Calculated properties

Formula & Space group & Case & Method & Remark & Result \\
\hline
Ag₃Cu₅O₄ & Cm & neutral O vacancy (next to 4 Cu), 24-atom supercell & DFT (LDA) & - & theoretical largest energy gap near the Fermi level 0.502 eV; theoretical HOMO-LUMO gap 0.502 eV \\
Ca₂Cl₃Br(112̄0) surface & P6̄m2 & film thickness 11.8 Å & PBE+D3(BJ) & doubtful: it includes the strain energy of another functional's geometry & specific surface energy 0.2 J/m^2 \\
PtNi3 & Cmmm & - & DFT-PBEsol & - & mean atomic volume 12 Å³/atom \\
CoCuAl₂ & P4/mmm & neutral antisite Cu on the Co sublattice, pure-element reservoirs, 32-atom supercell & DFT-PBE & - & defect formation energy 0.9 eV \\